Simulation summary

Calculations on tetragonal ZrO₂ in P42/nmc with Ce on 6.25% of cation sites, dopants filling adjacent cation planes in sequence, normal to b of the polar phase (Zr₃₀Ce₂O₆₄ periodic cell, no epitaxial constraint, relaxed lattice) with PBEsol yield a shortest edge of the pseudocubic cell of 5.090 Å, a middle edge of the pseudocubic cell of 5.091 Å and a longest edge of the pseudocubic cell of 5.192 Å.
Calculations on a T-phase (P42/nmc) HfO₂ (001) film with 2 layers of metal ions and vacuum on both sides (Miller indices based on a 3.6 × 3.6 × 5.2 Å unit cell, in-plane lattice constants relaxed with symmetry imposed, areas taken before relaxation, unpassivated) with r²SCAN+rVV10 (remark: not checked against measurements; keeps its phase only while its symmetry is held) yield a spacing between cation layers 1 and 2 (counted from the surface, mean of both faces) of 2.389 Å.
Calculations on B substituting for N in Si₂CN₄ (space group Aea2) (substitutional site 8b, coordination number 1 with C ligands, mean bond length at the site 1.21 Å) with r2SCAN yield a distance from the B atom to its nearest neighbour, C (charge -1) of 1.36 Å, a displacement of the B atom from the lattice site (charge -1) of 0.19 Å, a distance from the B atom to its nearest neighbour, C (charge -2) of 1.40 Å and a displacement of the B atom from the lattice site (charge -2) of 1.03 Å.
Calculations on the aqueous cleavage of the Si-O bond of Si(OH)2F-OSi(OH)3 (a cluster model of SiO2) by OH⁻ (3 further explicit waters, etchant at 1 mol/L, associative path) with ωB97M-V/SMD//B3LYP-D4 (remark: this method missed its lab check) yield a Gibbs energy barrier at 25 °C (largest rise from the reactants or any minimum reached first) of 41.1 kJ/mol and a log10 of the Eyring rate per bond in s⁻¹ (25 °C, 1 mol/L of etchant) of 5.6.
Calculations on NH(ads) on Ir(211) (supercell area of 1.09 nm²) with optB88-vdW//rev-vdW-DF2 (remark: at best metastable in rev-vdW-DF2) yield a mean formation energy per adsorbate (12.8 per nm², against NH3(g) and H2(g)) of 0.54 eV.
With LAK on r²SCAN geometries, we obtain for a Ga atom (bonded to 5 O; 3.82 Å from the defect) at an O vacancy (charge +2; the missing O was bonded to 2 In, 1 Ga and 1 Zn; nearest metals Ga at 2.2 Å, Zn at 2.4 Å, In at 2.4 Å, In at 3.0 Å and Zn at 3.4 Å) in amorphous InGaZnO4 (remark: such values missed their lab check; a learned potential made the glass) a quadrupole coupling C_Q of ⁷¹Ga of 16.1 MHz.
Calculations on the bcc-Mo(110)/NiAl(110) (CsCl structure) heterointerface (bottom-up sequence, lattice matching 15:9 (surface cells), largest strain 1.3%, in-plane rotation of close-packed rows 23° per successive crystal) with r2SCAN (remark: this method missed its lab check; an idealized interface) yield a work of adhesion (between the lower Mo and the upper NiAl) of 3.56 J/m².
With HSE06//r²SCAN+rVV10, we obtain for HCl-modified β-Ga₂O₃(010) (2.9 HCl nm⁻² adsorbed, hydroxylated starting surface with terminal/bridging OH = 5.8/5.8 nm⁻²) (1.37 nm² supercell) a highest occupied level of the slab's upper half (relative to vacuum) of -7.87 eV and a lowest unoccupied level of the slab's upper half (relative to vacuum) of -3.43 eV.